Calculated properties

SnHfO₄ (P2/c) was studied in DFT-HSE06, where its total magnetic moment per atom equals 0.0 μB/atom.

Al₄BeMgCuLi₃Se₂S₈ (P1) was studied in DFT-r2SCAN, where its total magnetic moment per atom equals 0.0 μB/atom.

α-tin tungstate was studied in r2SCAN+U, where its total magnetic moment per atom equals 0.0 μB/atom.

Ru₆Sr₂NaRbAs₆ (P4mm) was studied in r2SCAN+rVV10, where its total magnetic moment per atom equals 0.0 μB/atom.

Ca3Cu2O4Cl2 (I4/mmm) was studied in r2SCAN+rVV10, where its total magnetic moment per atom equals 0.0 μB/atom.

Within r2SCAN+rVV10, NdOBr (neodymium oxybromide) (P4/nmm) (remark: 4f moments left out) is found to have a total magnetic moment per atom of 0.0 μB/atom.

Within DFT-r2SCAN, Ti₃Ac₂O₉ (I4/mcm) is found to have a total magnetic moment per atom of 0.0 μB/atom.

CsSe₃S₃ (C2/c) was studied in r2SCAN+rVV10, where its total magnetic moment per atom equals 0.0 μB/atom.

Within r2SCAN+rVV10, B2 sodium fluoride is found to have a total magnetic moment per atom of 0.0 μB/atom.

InTe₃ (P4/nmm) was studied in r2SCAN+rVV10, where its total magnetic moment per atom equals 0.0 μB/atom.

AgK₃Se (Pnma) was studied in r2SCAN+rVV10, where its total magnetic moment per atom equals 0.0 μB/atom.

RbTaMoSe4 (Pmm2) was studied in r2SCAN+rVV10, where its total magnetic moment per atom equals 0.0 μB/atom.